HSE06 predicts that monoclinic TaS [Cm] has a density of states within about 0.2 eV of the Fermi energy of 0.116 states/eV per atom.